According to rev-vdW-DF2 on r2SCAN+rVV10 geometries, the reaction Se-Se + HCl → Se-Cl + H-Se of one molecule with one Se-Se bond in As2Se3 glass (at one 2.35 Å bond picked as typical, with the attacked Se bonded to 1 Se and 1 As, and the leaving Se to 1 Se and 1 As at an angle of 103° to the bond) (remark: barely checked against measurements; a learned potential made the glass; other bonds change too; probably about 0.2 eV too low, to judge by coupled cluster on molecules) has a relative TS energy ΔETS (w.r.t. the gas-phase reactant and guest-free glass) of 1.17 eV and a transition-state energy above the molecule's lowest state beside the bond of 1.39 eV. According to PBEsol ΔSCF on r2SCAN+rVV10 geometries, an Al atom (in C4H10AlO; bonded to O and C, and to 2 O of the surface) of the adsorbed product of the step O-H* + AlMe2(OiPr) → O-AlMe(OiPr)* + CH4 on ZnO(0001) (wurtzite, hydroxylated, 5.6 bridging OH/nm²) (coverage 0.92 per nm²) (remark: its lab check passed, but had no case like this; the slab has an unscreened polarization field; the slab's own field lowers the top's lines by roughly 0.2 eV against the substrate's; its calibration, in a metal, may not carry over; the product may have lower forms) has an EB(Al 2p3/2) (adsorbate-free surface E_vac = 0, calibrated to one experimental line) of 76.07 eV. According to rev-vdW-DF2, atomic Si adsorbed on Si-terminated Mo3Si(110) precovered with 8.9 Si per nm² (1.35 nm² cell) (remark: this method missed its lab check on clean surfaces) has a formation energy relative to SiH4(g) and H2(g) of -0.22 eV and a change in adsorption energy relative to the clean surface (positive = weaker binding) of 0.36 eV. At the HSE06-D3//r2SCAN+rVV10 level, OH adsorbed on GaN(10-10), with one F on each top Ga and one H on each top N (coverage 1.01 per nm², intact) (remark: not checked against measurements; a bond of the surface opens) shows an E_slab+ads − E_slab − E_ads,free of -0.41 eV. According to HISS, magnesium on the indium site near the interface of a-HfO2 on a-In3GaZn2O8 (1.1 Å into the amorphous In3GaZn2O8 from interface 2, at a site bonded to 6 O) (remark: one site in one model; involves a charge at which the stack's own anions bond to each other; not converged with the cell's size; the same calculation in HSE06 missed its lab check) has a defect effective U parameter centered on charge state 0 of -0.71 eV. According to PBEsol ΔSCF on r2SCAN geometries, Cl(C)–As(Si) in 4H-carborundum (4H polytype, charge 0, on the Si site with 4 C at 1.89 to 1.90 Å and the C site with 4 Si at 1.88 to 1.90 Å, atom: Si with 3 C at 1.85 Å and 3 Si at 2.48 to 2.50 Å, 2.6 Å from the defect) (remark: such values missed their lab check; the frozen core may make Si's shifts 10 to 20% too large) has a silicon 2p core-electron binding energy minus its value at the same site in the defect-free lattice of -0.94 eV and a Si 2p XPS chemical shift vs. the mean of all silicon sites in the defect-free crystal of -0.96 eV. At the transition-state theory on HSE06-D3(BJ)//r2SCAN+rVV10 with a ωB97M-V cluster correction level, the reaction O-Sn(tBu)(NMe2)2* + H2O → O-Sn(tBu)(NMe2)(OH)* + HNMe2 (co-reactant's ligand exchange; following O-H* + Sn(tBu)(NMe2)3 → O-Sn(tBu)(NMe2)2* + HNMe2; the grafted Sn is bonded to one O of the surface) on α-cristobalite SiO2(101) surface with 4.9 single silanol groups/nm² (1.63 nm² cell) (remark: r2SCAN+rVV10 missed its lab check on barriers; the products lie above the transition state) shows a base-10 logarithm of the forward reaction rate constant (s⁻¹) from the adsorbed complex at 400 °C of 9.5. According to r2SCAN+rVV10, the reaction Ta(NMe2)5 → Ta(NMe2)4* + NMe2* (dissociative adsorption) on bare Rh(111) (0.99 nm² cell) (remark: crowded by its periodic images; r2SCAN+rVV10's magnetism here may be an artefact) has a Bader charge on the reacting Ta atom in the transition state of 2.35 e and a Bader charge on the reacting N atom in the transition state of -1.02 e. According to hybrid DFT (HSE06), Cu(Zr) in m-zirconium(IV) oxide (net spin 2 μB at charge +1 and 1 μB at charge 0) (remark: the same atoms are lower as another defect; the host itself traps this carrier about as well) has an E(+1/0) - E_VBM of 0.50 eV and an E_CBM - E(+1/0) of 4.79 eV. At the DFT (r2SCAN) level, Bi segregant at the Σ11 (332)[1-10] STGB in fcc Cu (most stable site, one solute atom per 1.20 nm²) shows a nearest Cu neighbour distance from the Bi solute of 2.65 Å, a Bader charge of solute Bi of 0.16 e and a V_Vor(Bi solute) of 15.1 Å3. According to RPBE-D3//r2SCAN+rVV10, RuO4 adsorbate on a bare hexagonal La2O3(0001) slab (coverage 0.83 per nm², intact) (remark: not checked against measurements) has an E_slab+ads − E_slab − E_ads,free of -0.69 eV. According to TASK on r2SCAN geometries, MgZnO2 (Pmc21) with Ce on 3.12% of the Mg sites (6.6×10²⁰ cm⁻³) (ordered alloy, periodic array of neutral dopants, at the undoped r2SCAN lattice, no spin-orbit coupling) (remark: not checked against measurements) has a mean energy of the third-lowest majority-spin Ce f level in the conduction band (above the valence band edge) of 5.09 eV, a bottom of the third-lowest majority-spin Ce f level in the conduction band (above the valence band edge) of 4.71 eV, a top of the third-lowest majority-spin Ce f level in the conduction band (above the valence band edge) of 5.53 eV, a filling of the third-lowest majority-spin Ce f level in the conduction band of 0.0 % and a share on Ce of the third-lowest majority-spin Ce f level in the conduction band of 89 %. According to harmonic transition-state theory on optB88-vdW//rev-vdW-DF2, the reaction HCOOH* → CHOH* + O* on Ru(0001) precovered with 1.3 (Cp) per nm² (1.59 nm² cell) (remark: the same calculation in rev-vdW-DF2 missed its lab check on clean surfaces' barriers; an adsorbed state may be short-lived) has a log₁₀(k_−1/s⁻¹), reverse step, per site with θ = 1 for each reacting adsorbate, T = 300 °C of 1.3. At the RPBE level, interstitial F in the coincidence interface of θ-CuAl2(001), terminated by Al, with WC-type TaN(0001), terminated by Ta (one solute atom per 1.08 nm², matched at 3:15 surface cells, rotated by 15°, TaN strained by 0.1% and -3.7%) (remark: not checked against measurements; an idealized interface, with no sites tried inside the TaN) shows a segregation energy of the most favorable segregation site, with respect to an interstitial site in bulk CuAl2 (negative for binding) of -0.60 eV. At the DFT-PBEsol level, the band of the antisymmetric Al-N stretch of N bonded to three Al and Hf (mixed with the Hf-N stretch of N bonded to three Al and Hf; the highest in wavenumber of 3 such; one mode per cell) at the reacting site after the step Hf(NMe2)4 → Hf(NMe2)3* + NMe2* on bare AlN(10-10) surface with no adsorbates (0.9 nm² cell) (remark: the product may have lower forms) shows a harmonic frequency ω of 764 cm⁻¹. According to harmonic transition-state theory on RPBE//rev-vdW-DF2, SiHCl3(ads) → SiHCl2(ads) + Cl(ads) on Si-terminated NbSi2(10-12), N(CH3)2-precovered at 3.9 nm⁻² (1.53 nm² cell) (remark: the surface itself rearranges; the layer rearranges into a higher form than its reference, and a lower one may exist; the barrier may be too low, as DFT didn't follow the whole path) has a log₁₀(k_−1/s⁻¹), reverse step, per site with θ = 1 for each reacting adsorbate, T = 300 °C of 8.3.